r2SCAN meta-GGA predicts that AsAuBa2 (No. 160) (remark: without LO-TO splitting) has a top zone-centre optical mode of 137 cm⁻¹.